| formula | case | method | Wiberg index of the scissile Nb–N bond to the leaving group |
|---|---|---|---|
| transition state in the aqueous cleavage of the Nb-N bond of NbO(OH)2-NHNbO(OH)2 (a cluster model of the oxidised surface of a nitride of Nb) by water | 3 further explicit waters, in pure water, hydrolysis; at this point: Nb-N breaks | ωB97M-V/SMD//B3LYP-D4 | 0.04 |